When As(Ga)× (site 3 of 4) in Ga4In2PAs5 (space group P3m1, trigonal) (36-atom cell, from the pure elements) is calculated with SevenNet-0 (machine-learned potential), the defect formation energy is 1.23 eV.
We ran SevenNet-l3i5 (machine-learned potential) on P(As)× (site 4 of 4) in Al3In3P2As4 (space group P3m1, trigonal) (48-atom cell, from the pure elements) and found that its defect formation energy is -0.25 eV.
We ran MACE-MPA-0 (machine-learned potential) on V(Ba)× (site 1 of 2) in Hf2ScBa3O9 (space group P-3m1, trigonal) (30-atom cell, from the pure elements) and found that its defect formation energy is 8.79 eV.
We ran r²SCAN+rVV10 on Tc(Li)× in TcCa2LiH6 (space group Fm-3m, cubic) (40-atom cell, from the pure elements) and found that its defect formation energy is 2.23 eV.
When a neutral N-on-Ag antisite defect in AgCN<sub>4</sub>H<sub>4</sub> (space group P-1) (40-atom cell, from the pure elements) is calculated with r²SCAN+D3(BJ), the defect formation energy is 3.69 eV.
When Y(Zn)× (site 4 of 4) in Zn8Sc3Y (space group P3m1, trigonal) (36-atom cell, from the pure elements) is calculated with LDA (remark: doubtful: it includes the strain energy of another functional's geometry), the defect formation energy is 0.80 eV.
We ran r2SCAN on V(As)× in La2AsSe (space group R-3m, rhombohedral) (28-atom cell, from the pure elements) and found that its defect formation energy is 4.50 eV.
When Sn(Ge)× (next to 6 Se) in Sn3Ge3Se5Te (space group P1, triclinic) (36-atom cell, from the pure elements) is calculated with PET-OMat-S (machine-learned potential), the defect formation energy is -0.45 eV.
We ran PET-OMat-S (machine-learned potential) on a neutral Ni-on-Co antisite in CoNiCuSi (space group F-43m) (32-atom cell, from the pure elements) and found that its defect formation energy is -0.19 eV.
When V(H)× in perovskite NiLiH3 (40-atom cell, from the pure elements) is calculated with PET-OMat-S (machine-learned potential), the defect formation energy is 0.59 eV.
When V(Sc)× in Al3Cu2CoZrSc2 (space group Amm2, orthorhombic) (36-atom cell, from the pure elements) is calculated with PET-MAD-S 1.6 (machine-learned potential), the defect formation energy is 3.84 eV.
When a neutral Mo vacancy in MoMn2Co (space group Fm-3m) (32-atom cell, from the pure elements) is calculated with PBEsol (remark: doubtful), the defect formation energy is 2.23 eV.
When Au(Ag)× in Ag3AuBa8 (space group R-3m, rhombohedral) (24-atom cell, from the pure elements) is calculated with r2SCAN, the defect formation energy is -1.31 eV.
When a neutral Ga interstitial in In6GaN2As5 (space group R3m) (42-atom cell, from the pure elements) is calculated with r2SCAN, the defect formation energy is -0.12 eV.
When V(B)× in CuScB (space group Cmcm, orthorhombic) (30-atom cell, from the pure elements) is calculated with PBEsol, the defect formation energy is 2.62 eV.
We ran r²SCAN+rVV10 on a neutral Ni vacancy (site 1 of 2) in Ti6Ni7Al16 (space group Fm-3m) (29-atom cell, from the pure elements) (remark: doubtful: it includes the strain energy of another functional's geometry) and found that its defect formation energy is 1.86 eV.